Computed values

TASK on r2SCAN geometries gives C-doped AlP (F-43m, 6.25% of P sites substituted, 1.5×10²¹ cm⁻³) (periodic array of neutral dopants, at the undoped r2SCAN lattice, no spin-orbit coupling) (remark: not checked against measurements) a calculated undoped host band gap of 2.492 eV.